GGA-PBEsol gives CsVN2 (Fd-3m) (-0.5% uniaxial strain along [110]) a theoretical E_g of 0.6 eV. GGA-PBEsol gives Y8P4TeSe3 (Imm2) (at 0.5 GPa) an atomic volume of 23 Å^3/atom. MACE-MPA-0 (machine-learned potential) gives Ga4Al3NAs6 (R3m) a formation energy of -0.3 eV/atom. PET-OMat-S (machine-learned potential) gives SrMoF₆ (Fm3̄m) (remark: without LO-TO splitting) a highest-frequency Γ mode without LO–TO splitting of 606 cm⁻¹. MACE-MPA-0 (machine-learned potential) gives Co5Ru4Ni (P3m1) (remark: without LO-TO splitting) a highest-frequency Γ mode without LO–TO splitting of 250 cm⁻¹. N12 gives ordered Mg₀.₅Zn₀.₅S₀.₅Se₀.₅ (Pm) (+0.8% equibiaxial strain in (001)) a relative permittivity ε_r (electronic contribution, averaged over directions) of 5.132 and a directionally averaged long-wavelength refractive index of 2.265. rVV10 gives C₂N₄O₄Te₃ (C2/c) (uniaxially strained by -1.2% along [010]) an atomic volume of 17 Å^3/atom. vdW-DF-cx gives Ca₃LaSe₄ (Cmmm) (uniaxially strained by -2.25% along [010], zero transverse strain) a density of states within about 0.2 eV of the Fermi energy of 0.274 states/eV per atom.